Calculated properties

OFR2 run on NbSe (space group P-6m2), on the lattice of NbS finished: electronic density of states near the Fermi level (within about 0.2 eV) = 0.541 states/eV per atom, average vF = 5.814 10⁵ m/s
LDA (VWN) run on tetragonal Cu2AuY3 (space group P4/mmm, #123) finished: electronic density of states near the Fermi level (within about 0.2 eV) = 0.595 states/eV per atom
r²SCAN+rVV10 run on tetragonal Pt2YSi2 (space group I4/mmm, #139) finished: electronic density of states near the Fermi level (within about 0.2 eV) = 0.529 states/eV per atom
AM05 run on tetragonal NiIr5 (space group P4/mmm, #123) finished: electronic density of states near the Fermi level (within about 0.2 eV) = 1.049 states/eV per atom
WC run on orthorhombic ScLaGe2 (space group Amm2, #38) finished: electronic density of states near the Fermi level (within about 0.2 eV) = 0.791 states/eV per atom, average vF = 2.829 10⁵ m/s
r2SCAN run on tetragonal Sn4CuCo (space group P4/mmm, #123) finished: electronic density of states near the Fermi level (within about 0.2 eV) = 0.416 states/eV per atom, Drude ħω_p (rms average over x, y and z) = 4.789 eV, basal-plane Drude plasma energy ħω_p = 4.614 eV, unscreened plasma frequency along c = 5.122 eV, directionally averaged resistivity–mean free path product = 15.88 10⁻¹⁶ Ω m², basal-plane ρλ = 17.45 10⁻¹⁶ Ω m²
r2SCAN run on rock-salt VC (space group Fm-3m) finished: electronic density of states near the Fermi level (within about 0.2 eV) = 0.541 states/eV per atom, average vF = 4.873 10⁵ m/s
PBEsol run on hexagonal Al6IrSi2 (space group P-62m, #189) finished: electronic density of states near the Fermi level (within about 0.2 eV) = 0.203 states/eV per atom
LAK run on B19 PtV, +4.5% uniaxial strain along [001] finished: electronic density of states near the Fermi level (within about 0.2 eV) = 1.066 states/eV per atom, average vF = 3.073 10⁵ m/s, E(ε) − E(0) = 25.33 meV/atom, uniaxial stress (tension positive) = 11.76 GPa
mBEEF run on CsCl-type PdMn (remark: not the ground state) finished: electronic density of states near the Fermi level (within about 0.2 eV) = 0.520 states/eV per atom, spin polarisation in the vicinity of the Fermi level = -40.62 %, highest spin moment of any atom = 4.227 μB [experiment: PdMn (CuAuI type, P4/mmm): ordered moment = 4.4 μB (for Mn, 298 K, neutron diffraction)]
PBEsol run on rhombohedral Ga2AuLa (space group R-3m, #166) finished: electronic density of states near the Fermi level (within about 0.2 eV) = 0.486 states/eV per atom, average vF = 5.345 10⁵ m/s
BLYP run on tetragonal CuNiYSi2 (space group I-4m2, #119) finished: electronic density of states near the Fermi level (within about 0.2 eV) = 0.404 states/eV per atom
PBEsol run on tetragonal SnAg2LaGe (space group I4mm, #107) finished: electronic density of states near the Fermi level (within about 0.2 eV) = 0.246 states/eV per atom, isotropic shear modulus μ (Hill approximation) = 40.66 GPa, aggregate Young's modulus Y (VRH) = 105.2 GPa, C11 = 132.1 GPa, C12 = 52.03 GPa, C13 = 66.55 GPa
PBEsol+SOC run on trigonal VTaN (space group P31m, #157) finished: electronic density of states near the Fermi level (within about 0.2 eV) = 0.433 states/eV per atom
r2SCAN run on tetragonal InScY2O (space group P4/mmm, #123) finished: electronic density of states near the Fermi level (within about 0.2 eV) = 0.691 states/eV per atom
HSE06+D3(BJ) run on trigonal VTaCSe2 (space group P3m1, #156), on the lattice of TaNbCSe2 finished: electronic density of states near the Fermi level (within about 0.2 eV) = 0.217 states/eV per atom
r2SCAN run on NbNi2 (space group Cmcm), -0.8% biaxial strain in the (001) plane finished: electronic density of states near the Fermi level (within about 0.2 eV) = 0.513 states/eV per atom, E(ε) − E(0) = 2.103 meV/atom, average in-plane stress (σxx + σyy)/2 (tensile > 0) = -3.308 GPa
rMS-RPBEl run on monoclinic WOBr2I2 (space group C2/m, #12) finished: electronic density of states near the Fermi level (within about 0.2 eV) = 0.105 states/eV per atom
HISS run on ScMnPb (space group P63/mmc) finished: electronic density of states near the Fermi level (within about 0.2 eV) = 0.455 states/eV per atom, spin polarisation in the vicinity of the Fermi level = -32.68 %, highest spin moment of any atom = 4.612 μB
r2SCAN run on CaAgCuSi2 (space group I-4m2), at 4.5 GPa finished: electronic density of states near the Fermi level (within about 0.2 eV) = 0.258 states/eV per atom
r2SCAN run on trigonal Al3Cu2Mo3 (space group P3m1, #156) finished: electronic density of states near the Fermi level (within about 0.2 eV) = 0.633 states/eV per atom
vdW-DF2 run on cubic SnAl3 (space group Pm-3m, #221) finished: electronic density of states near the Fermi level (within about 0.2 eV) = 0.449 states/eV per atom
r²SCAN-L run on hexagonal AgIn (space group P63/mmc, #194) finished: electronic density of states near the Fermi level (within about 0.2 eV) = 0.451 states/eV per atom, average vF = 10.27 10⁵ m/s
r2SCAN run on SrCaAl (space group P4/nmm), on the lattice of SrCaZn finished: electronic density of states near the Fermi level (within about 0.2 eV) = 0.965 states/eV per atom
PBEsol run on ScGa3 (space group Fm-3m) finished: electronic density of states near the Fermi level (within about 0.2 eV) = 0.679 states/eV per atom, average vF = 6.637 10⁵ m/s
PBEsol run on tetragonal Sn4YSr (space group I-4m2, #119) finished: electronic density of states near the Fermi level (within about 0.2 eV) = 0.450 states/eV per atom
HSE06 run on cubic ZnCuRhSc (space group F-43m, #216) finished: electronic density of states near the Fermi level (within about 0.2 eV) = 0.470 states/eV per atom, average vF = 6.145 10⁵ m/s, isotropic shear modulus μ (Hill approximation) = 19.81 GPa, aggregate Young's modulus Y (VRH) = 56.49 GPa, C11 = 129.7 GPa, C12 = 124.4 GPa
r2SCAN run on TiNbMoCu (space group F-43m), +1% biaxial strain in the (001) plane, other dimensions held finished: electronic density of states near the Fermi level (within about 0.2 eV) = 0.953 states/eV per atom, average vF = 3.418 10⁵ m/s, E(ε) − E(0) = 3.548 meV/atom, average in-plane stress (σxx + σyy)/2 (tensile > 0) = 3.690 GPa
HSE06 run on trigonal Bi2AuNi (space group P-3m1, #164), on the lattice of NiAuSn2 finished: electronic density of states near the Fermi level (within about 0.2 eV) = 0.310 states/eV per atom
r2SCAN run on hexagonal Sc4N2SbTe (space group P-6m2, #187) finished: electronic density of states near the Fermi level (within about 0.2 eV) = 0.668 states/eV per atom
r²SCAN+SOC run on Nb2Pd3 (space group Immm), +3% uniaxial strain along [010], other dimensions held finished: electronic density of states near the Fermi level (within about 0.2 eV) = 0.720 states/eV per atom, E(ε) − E(0) = 12.68 meV/atom, uniaxial stress (tension positive) = 8.209 GPa
LDA run on hexagonal ZrO (space group P-62m, #189), +1.6% uniaxial strain along [1-100] finished: electronic density of states near the Fermi level (within about 0.2 eV) = 0.067 states/eV per atom